Calculated properties

Indium at the zinc position (In_{Zn}) (10-fold site) in LuZn12 [C2/m] (sublattice concentration 1/24) was studied in DFT-r2SCAN, where its density of states within about 0.4 eV of the Fermi level equals 0.200 states/eV per atom. Within DFT-HSE06, the neutral sulfur self-interstitial (S_{i}) in Ta2NbIn2S6 [C2] (33-atom host supercell) is found to have a density of states within about 0.4 eV of the Fermi level of 0.233 states/eV per atom. The neutral gallium self-interstitial (Ga_{i}) in Y8GaAl2 [P-1] (33-atom host supercell) was studied in DFT-PBEsol, where its density of states within about 0.4 eV of the Fermi level equals 1.008 states/eV per atom. MnAgIn2Se4 [I-42m] was studied in DFT-r2SCAN, where its density of states within about 0.4 eV of the Fermi level equals 0.309 states/eV per atom, its spin polarisation near the Fermi level equals -28.01 % and its largest spin moment on one atom equals 4.370 μB. Within optB88-vdW, Sc substituting for Hf (6-fold site) in Hf5IrGa2 [Fmmm] (1 in 20) is found to have a density of states within about 0.4 eV of the Fermi level of 1.016 states/eV per atom. A neutral oxygen monovacancy (V_{O}) (next to 1 W) in Sr2WAgO6 [C2/m] (30-atom host supercell) was studied in DFT-r2SCAN, where its density of states within about 0.4 eV of the Fermi level equals 0.130 states/eV per atom. Within BEEF-vdW, a neutral oxygen monovacancy (V_{O}) (next to 1 Ga, 1 Mn and 1 Sb) in MnGa2SbO8 [Cmmm] (24-atom host supercell) is found to have a density of states within about 0.4 eV of the Fermi level of 0.051 states/eV per atom, a spin polarisation near the Fermi level of 74.90 %, a net spin moment of the cell of 6 μB and a largest spin moment on one atom of 2.719 μB. A neutral scandium monovacancy (V_{Sc}) (next to 6 N) in Sc3SnCN [P-3m1] (36-atom host supercell) was studied in r2SCAN+SOC (remark: doubtful), where its density of states within about 0.4 eV of the Fermi level equals 0.325 states/eV per atom. Nb5Si3 [Fmmm] was studied in HISS, where its density of states within about 0.4 eV of the Fermi level equals 0.299 states/eV per atom. Neutral copper on the platinum site (Cu_{Pt}) (site 3 of 4) in Pt9CuSn2 [P4/mmm] (24-atom host supercell) was studied in HISS, where its density of states within about 0.4 eV of the Fermi level equals 0.444 states/eV per atom. Within DFT-PBEsol, sulfur at the tellurium position (S_{Te}) (site 1 of 2) in Sc8SiAs3Te4 [R-3m] (sublattice concentration 1/8) is found to have a density of states within about 0.4 eV of the Fermi level of 0.383 states/eV per atom. Within DFT-r2SCAN, manganese at the hafnium position (Mn_{Hf}) in HfTi4Al2C3 [R3m] (sublattice concentration 1/4) is found to have a density of states within about 0.4 eV of the Fermi level of 0.351 states/eV per atom, a spin polarisation near the Fermi level of 8.97 %, a net spin moment of the cell of 2.398 μB and a largest spin moment on one atom of 2.723 μB. Zn substituting for Cu (next to 4 As and 6 Cu) in CaCu4As2 [R-3m] (1 in 16) was studied in r2SCAN+SOC, where its density of states within about 0.4 eV of the Fermi level equals 0.181 states/eV per atom. SrPdIn [P-6m2] was studied in DFT-PBEsol, where its density of states within about 0.4 eV of the Fermi level equals 0.631 states/eV per atom. Mn3Ir4Ga [Pmmm] was studied in DFT-PBEsol (remark: doubtful), where its density of states within about 0.4 eV of the Fermi level equals 0.622 states/eV per atom, its spin polarisation near the Fermi level equals 4.64 % and its largest spin moment on one atom equals 2.884 μB. Within DFT-PBEsol, Cu2SiTe3 [Cm] is found to have a density of states within about 0.4 eV of the Fermi level of 0.196 states/eV per atom. Within DFT-r2SCAN, Cs2Rb2Cd4Sb3As [I4mm] is found to have a density of states within about 0.4 eV of the Fermi level of 0.110 states/eV per atom, a shear modulus (Hill average) of 10.45 GPa, a Young's modulus (Hill average) of 26.67 GPa, an energy of mixing from CsRbCd2Sb2 and CsRbCd2As2 in the P4mm structure of 9.233 meV/atom, a Poisson's ratio (Hill average) of 0.276 and a longitudinal speed of sound in a polycrystal of 2.531 km/s. CaAu5 [P6/mmm] was studied in OFR2 (remark: doubtful), where its density of states within about 0.4 eV of the Fermi level equals 0.370 states/eV per atom. Antimony at the niobium position (Sb_{Nb}) (3-fold site) in Nb2W2S7Te [P3m1] (Sb doping level: 16.7%) was studied in r2SCAN+D3(BJ), where its density of states within about 0.4 eV of the Fermi level equals 0.324 states/eV per atom. A neutral platinum monovacancy (V_{Pt}) in LaPt2Zn2 [P4/mmm] (30-atom host supercell) was studied in DFT-r2SCAN, where its density of states within about 0.4 eV of the Fermi level equals 0.475 states/eV per atom. Within rSCAN, Ta2N [P-31m] is found to have a density of states within about 0.4 eV of the Fermi level of 0.353 states/eV per atom. Aluminum at the iron position (Al_{Fe}) in FePdNi2N [P4/mmm] (sublattice concentration 1/6) was studied in DFT-PBEsol, where its density of states within about 0.4 eV of the Fermi level equals 0.920 states/eV per atom, its spin polarisation near the Fermi level equals -43.10 %, its net spin moment of the cell equals 19.26 μB and its largest spin moment on one atom equals 2.597 μB. Within rSCAN, a neutral oxygen interstitial (O_{i}) in ordered Ge0.5Si6.5C [Cm] (32-atom host supercell) is found to have a density of states within about 0.4 eV of the Fermi level of 0.076 states/eV per atom. Within r2SCAN+SOC, niobium at the vanadium position (Nb_{V}) (site 2 of 4) in HfTa3V4C8 [Pm] (sublattice concentration 1/8) is found to have a density of states within about 0.4 eV of the Fermi level of 0.403 states/eV per atom. Within DFT-PBEsol, ZrIn6 [Fm-3m] is found to have a density of states within about 0.4 eV of the Fermi level of 0.542 states/eV per atom. VMoMnFeAl [R3m] was studied in HSE12, where its density of states within about 0.4 eV of the Fermi level equals 0.344 states/eV per atom. Within AM05, antimony at the silicon position (Sb_{Si}) in Sc2Rh5B2Si [P4/mbm] (sublattice concentration 1/4) is found to have a density of states within about 0.4 eV of the Fermi level of 0.271 states/eV per atom. YAl6 [P4/nbm] was studied in LAK, where its density of states within about 0.4 eV of the Fermi level equals 0.257 states/eV per atom. The neutral tungsten self-interstitial (W_{i}) in NbW3S6Se2 [P-6m2] (36-atom host supercell) was studied in GFN1-xTB (tight binding), where its density of states within about 0.4 eV of the Fermi level equals 0.331 states/eV per atom. Copper at the rhodium position (Cu_{Rh}) (site 2 of 3) in Ru11Rh3 [P3m1] (Cu doping level: 16.7%) was studied in DFT-r2SCAN (remark: doubtful: the differences between the cells may be largely numerical noise or rounding), where its density of states within about 0.4 eV of the Fermi level equals 0.904 states/eV per atom. Within LAK, Pd2SbTe3 [P-3] is found to have a density of states within about 0.4 eV of the Fermi level of 0.434 states/eV per atom. Co substituting for Ni (4-fold site) in Ca2Ni3GaSi4 [C222] (1 in 9) was studied in DFT-r2SCAN, where its density of states within about 0.4 eV of the Fermi level equals 0.418 states/eV per atom.